{"formula": "CuInSiS₄", "sg": "I4̄", "case": "+0.5% (001) biaxial strain", "xc": "LDA", "calculated band gap [eV]": 1.3}
{"formula": "MoSeTe", "sg": "R3m", "case": "+1.5% (0001) biaxial strain", "xc": "HSE12", "calculated band gap [eV]": 1.2}